Calculated properties

Bi2Mg2Sr (P-3m1), uniaxial [11-20] strain of +1.2% / DFT (LDA) / calculated minimum direct energy gap: 0.577 eV